r2SCAN meta-GGA predicts that AuLaBa (Cmcm) has a first-neighbor distance r(La–Au) of 3.07 Å and a first-neighbor distance r(Ba–Au) of 3.53 Å.
r2SCAN meta-GGA predicts that BaCaZr8P12O48 (P-1) has a first-neighbor distance r(P–O) of 1.52 Å, a first-neighbor distance r(Zr–O) of 2.01 Å, a first-neighbor distance r(Ca–O) of 2.45 Å and a first-neighbor distance r(Ba–O) of 2.71 Å.
r2SCAN+rVV10 gives potassium hexabromoniobate(IV) (P2_1/c) a first-neighbor distance r(Nb–Br) of 2.56 Å and a first-neighbor distance r(K–Br) of 3.28 Å.
r2SCAN+rVV10 predicts that NpKI6 (C2/m) has a first-neighbor distance r(Np–I) of 2.92 Å and a first-neighbor distance r(K–I) of 3.44 Å.
r2SCAN meta-GGA gives YbAlB4 (Pbam) a B–B nearest-neighbor distance of 1.73 Å, a first-neighbor distance r(Al–B) of 2.25 Å and a first-neighbor distance r(Yb–B) of 2.60 Å.
r2SCAN meta-GGA predicts that Sc3Ge7 (Cmmm) has a Ge–Ge nearest-neighbor distance of 2.54 Å and a first-neighbor distance r(Sc–Ge) of 2.74 Å.
r2SCAN+rVV10 gives ReAlCl8 (Cmcm) a first-neighbor distance r(Al–Cl) of 2.09 Å and a first-neighbor distance r(Re–Cl) of 2.22 Å.
r2SCAN+U predicts that Ni7P6O24 (P-1) has a first-neighbor distance r(P–O) of 1.50 Å and a first-neighbor distance r(Ni–O) of 1.92 Å.
r2SCAN+rVV10 predicts that BiLaSr (I4/mmm) has a La–La nearest-neighbor distance of 3.43 Å and a first-neighbor distance r(Sr–Bi) of 3.45 Å.
r2SCAN meta-GGA predicts that ZnAg2La2 (C2/m) has a first-neighbor distance r(Ag–Zn) of 2.65 Å, a first-neighbor distance r(La–Ag) of 3.17 Å and a first-neighbor distance r(La–Zn) of 3.20 Å.
r2SCAN meta-GGA predicts that CuPt4Ni5 (C2/m) has a first-neighbor distance r(Ni–Pt) of 2.53 Å, a Ni–Ni nearest-neighbor distance of 2.57 Å and a first-neighbor distance r(Pt–Cu) of 2.61 Å.
r2SCAN+rVV10 predicts that InYbCs2I6 (Fm-3m) has a first-neighbor distance r(Yb–I) of 3.01 Å, a first-neighbor distance r(In–I) of 3.12 Å and a first-neighbor distance r(Cs–I) of 4.34 Å.
r2SCAN meta-GGA predicts that CuZr4Hf (P4/mmm) has a first-neighbor distance r(Zr–Cu) of 2.84 Å and a first-neighbor distance r(Hf–Zr) of 3.18 Å.
r2SCAN meta-GGA predicts that Zr3Co3Ge3H2 (P-62m) has a first-neighbor distance r(Co–H) of 1.81 Å, a first-neighbor distance r(Zr–H) of 2.08 Å and a first-neighbor distance r(Co–Ge) of 2.50 Å.
r2SCAN meta-GGA gives SnPtU (P-62m) a first-neighbor distance r(Pt–Sn) of 2.81 Å and a first-neighbor distance r(U–Pt) of 3.08 Å.
r2SCAN meta-GGA predicts that NaLiGe4O9 (Pca21) has a first-neighbor distance r(Ge–O) of 1.73 Å, a first-neighbor distance r(Li–O) of 1.89 Å and a first-neighbor distance r(Na–O) of 2.31 Å.